Calculated properties

Formula & Symmetry & Functional & Remark & Energy of mixing from V3Ir5 and Nb3Ir5 in the Amm2 structure [meV/atom] \\
\hline
Ir$_{5}$V$_{2}$Nb & Amm2, #38 & optB88-vdW & doubtful: it includes the strain energy of another functional's geometry & 7.355 \\